Simulation summary

DFT-HSE06 run on Co2AuCu3Sn6 [P312] finished: density of electronic states g(E) within roughly 0.4 eV on either side of the Fermi level = 0.311 states/eV per atom